Simulation summary

[HfCl$_3$(OH)$_2$(H$_2$O)]⁻ in aqueous solution, singlet state, octahedral geometry
functional: B3LYP-D4/C-PCM with no outer waters
length of the shortest Hf–Cl bond: 2.521 angstrom
maximum bond length r$_{max}$(Hf–Cl): 2.566 angstrom
shortest hafnium–hydroxide bond length: 1.974 angstrom
Hf–OH bond length (max): 1.999 angstrom
Hf–O$_w$ bond distance: 2.335 angstrom